Calculated properties

atomic F adsorbed on Si-terminated C54-TiSi2(111) by rev-vdW-DF2 -> nearest surface Si distance from adsorbate F 1.64 Å
Si-terminated Mo5Si3(110) with an adsorbed F atom by rev-vdW-DF2 -> nearest surface Si distance from adsorbate F 1.64 Å
IrF6 on the Si-terminated IrSi(011) surface (axes b < a < c) by rev-vdW-DF2 -> nearest surface Si distance from adsorbate F 1.69 Å, longest Ir-F bond length in the adsorbate 2.20 Å
atomic F adsorbed on bare CoSi2(111), ending in a Si-Co-Si trilayer, surface coverage 0.91 /nm² by r2SCAN+rVV10 -> minimum F-Si distance between adsorbate F and surface Si 1.61 Å
XeF2 on an unpassivated Si0.5Ge0.5(100) film surface, buckled dimers, primitive (2×2) reconstruction, coverage 0.82 per nm², reacted: split into Xe (unbound) and 2 × F (on Si), 2 Xe-F bonds opened by r2SCAN+rVV10 (remark: one random arrangement of the alloy) -> minimum F-Si distance between adsorbate F and surface Si 1.61 Å
F2 adsorbed on Si(111)-(1×1)-H with monolayer H termination of the top Si atoms, coverage 0.87 per nm², reacted: split into 2 × F (on Si), 1 F-F bond opened by r2SCAN+rVV10 -> minimum F-Si distance between adsorbate F and surface Si 1.61 Å